{"compound": "Y₆Sc₂Al", "space_group": "P4₂/mnm", "method": "r²SCAN", "d ln μ/d ln V of the magnetic moment μ": 0.50, "bulk modulus [GPa]": 44.6}
{"compound": "NiPdPt₂", "space_group": "P4/mmm", "method": "r²SCAN", "d ln μ/d ln V of the magnetic moment μ": 0.51, "bulk modulus [GPa]": 229}
{"compound": "CsCl-type LaCd", "method": "r²SCAN", "d ln μ/d ln V of the magnetic moment μ": -0.15, "bulk modulus [GPa]": 46.3}
{"compound": "LuTi2Ga4", "space_group": "I4/mmm", "method": "r²SCAN", "d ln μ/d ln V of the magnetic moment μ": 1.29, "bulk modulus [GPa]": 105}